RuBr3 in P6_3/mcm, #193, neutral Br self-interstitial (Br_{i}), 24-atom simulation cell; BEEF-vdW; density of states within about 0.4 eV of the Fermi level 0.624 states/eV per atom
Ca6Ag16N in Im-3m, #229, neutral missing Ca atom (v_{Ca}), 46-atom simulation cell; HSE06; density of states within about 0.4 eV of the Fermi level 0.302 states/eV per atom
MgSc5N6 in C2/m, #12; r2SCAN; density of states within about 0.4 eV of the Fermi level 0.346 states/eV per atom
YAg5Al7 in C2, neutral Al vacancy (next to 4 Ag and 6 Al), 26-atom cell; HSE06; density of states within about 0.4 eV of the Fermi level 0.233 states/eV per atom
Sc3ZrSn2N2 in P3m1, neutral N vacancy (next to 3 Sc and 3 Zr), 32-atom cell; PBEsol; density of states within about 0.4 eV of the Fermi level 0.438 states/eV per atom
Hf3ZnO in Cmcm, #63, Ni incorporated on the Zn sublattice (Ni_{Zn}), 1/6 substitution; vdW-DF-cx; density of states within about 0.4 eV of the Fermi level 0.655 states/eV per atom
Nb3AlC in Cmcm, #63; AM05; density of states within about 0.4 eV of the Fermi level 0.470 states/eV per atom
SrMg2Cu2Sn2 in R-3m, #166; HSE06; density of states within about 0.4 eV of the Fermi level 0.175 states/eV per atom
W3SiO8 in Immm, #71; WC; density of states within about 0.4 eV of the Fermi level 0.294 states/eV per atom
Pd2Zn3 in R-3m; PBEsol (remark: doubtful); density of states within about 0.4 eV of the Fermi level 0.217 states/eV per atom
CuPtSb in Cmce, #64; optPBE-vdW; density of states within about 0.4 eV of the Fermi level 0.378 states/eV per atom
Sc3SbSe2 in C2/c, #15, Te incorporated on the Se sublattice (Te_{Se}) (site 1 of 2), 1/12 substitution; r2SCAN+SOC; density of states within about 0.4 eV of the Fermi level 0.553 states/eV per atom
Cu6Zn5Al in C2/m, #12, Pd incorporated on the Cu sublattice (Pd_{Cu}) (next to 1 Al and 7 Zn), 1/18 substitution; BEEF-vdW; density of states within about 0.4 eV of the Fermi level 0.232 states/eV per atom
ZrCuGa in Imm2, #44, neutral Cu-on-Ga antisite (Cu_{Ga}), 24-atom simulation cell; HSE12s; density of states within about 0.4 eV of the Fermi level 0.588 states/eV per atom
YGe in Pnma, #62, In incorporated on the Ge sublattice (In_{Ge}), 1/16 substitution; r2SCAN+SOC; density of states within about 0.4 eV of the Fermi level 0.459 states/eV per atom
HfNbCrN3 in C2/m, #12; PBEsol (remark: not the ground state); density of states within about 0.4 eV of the Fermi level 0.434 states/eV per atom; spin polarisation near the Fermi level 3.49 %; shear modulus (Hill average) 142.0 GPa; Young's modulus (Hill average) 363.8 GPa; largest spin moment on one atom 2.056 μB; Poisson's ratio (Hill average) 0.281
HfMoSn2Se8 in C2/m, #12; rVV10 (remark: not the ground state); density of states within about 0.4 eV of the Fermi level 0.488 states/eV per atom; spin polarisation near the Fermi level 18.68 %; largest spin moment on one atom 0.920 μB
AlB2-type HfB2, Al incorporated on the Hf sublattice (Al_{Hf}), Al doping level: 25%; PBEsol; density of states within about 0.4 eV of the Fermi level 0.116 states/eV per atom
Ba4Mg3Ag in P4/mmm; r2SCAN+SOC; density of states within about 0.4 eV of the Fermi level 0.917 states/eV per atom
Hf5TaC2 in P3m1, #156, N incorporated on the C sublattice (N_{C}) (next to 3 Hf and 3 Ta), N doping level: 12.5%; r2SCAN; density of states within about 0.4 eV of the Fermi level 0.707 states/eV per atom
NbW3Se4Te4 in Pm, #6, neutral Nb-on-Te antisite (Nb_{Te}) (site 2 of 4), 24-atom simulation cell; LDA; density of states within about 0.4 eV of the Fermi level 0.452 states/eV per atom
Ti15BiGa8N8 in P3m1, #156; r2SCAN+SOC; density of states within about 0.4 eV of the Fermi level 0.455 states/eV per atom
Ir2Ga9 in Pc, #7, Zn incorporated on the Ga sublattice (Zn_{Ga}) (site 4 of 9), 1/36 substitution; HSE06; density of states within about 0.4 eV of the Fermi level 0.172 states/eV per atom
Zr5Cu3 in P4/mmm, neutral Cu vacancy (12-fold site), 32-atom cell; HSE06 (remark: doubtful: the cells may differ in a second way, such as a distortion that only some of them made, so their differences needn't come from the stated change); density of states within about 0.4 eV of the Fermi level 0.697 states/eV per atom
YNiGe in Pnma, #62, neutral interstitial B atom (B_{i}), 24-atom simulation cell; HSE06; density of states within about 0.4 eV of the Fermi level 0.337 states/eV per atom
ordered Sn0.125Ge0.75Si0.125 in Cm, #8, Sb incorporated on the Ge sublattice (Sb_{Ge}) (site 4 of 12), 1/36 substitution; r2SCAN+SOC; density of states within about 0.4 eV of the Fermi level 0.130 states/eV per atom
LiMgPdSn-type CrFeCoGa, Mo incorporated on the Cr sublattice (Mo_{Cr}), 1/8 substitution; MS-PBEl (remark: doubtful); density of states within about 0.4 eV of the Fermi level 0.411 states/eV per atom; spin polarisation near the Fermi level 67.83 %; net spin moment of the cell 16.01 μB; largest spin moment on one atom 2.539 μB
Co2Ga2Ge in P-3m1, Sn substituting for Ga, 1 in 12; HSE06; density of states within about 0.4 eV of the Fermi level 0.414 states/eV per atom
Nb2MoZn in P4/mmm, #123, Hf incorporated on the Nb sublattice (Hf_{Nb}), 1/16 substitution; vdW-DF3-opt1; density of states within about 0.4 eV of the Fermi level 0.588 states/eV per atom
LaGe in P21/m; vdW-DF-C09; density of states within about 0.4 eV of the Fermi level 0.788 states/eV per atom
La2Rh3Ge in R-3m, #166, As incorporated on the Ge sublattice (As_{Ge}), 1/4 substitution; r2SCAN; density of states within about 0.4 eV of the Fermi level 0.509 states/eV per atom
Y2PtSi3 in P6/mmm; vdW-DF3-opt2; density of states within about 0.4 eV of the Fermi level 0.343 states/eV per atom